DFT results

PBE predicts that the Ni-Cu-Al compound NiCuAl₂ [R3m] has a density of 5.398 g/cm3, a mean NN distance of 2.498 Å, a unit-cell parameter a of 2.761 Å, a cell length c of 24.62 Å and a mean bond length between the Cu site and its 12 nearest neighbours of 2.661 Å.